DFT (PBEsol) predicts that ReB2-type B₂Ru (101̄0) in P6₃/mmc (thickness t = 5.0 Å) has a work function of 5.07 eV. HSEsol predicts that In₃Ir (100) in Pnma (thickness t = 11.2 Å) has a work function of 4.40 eV.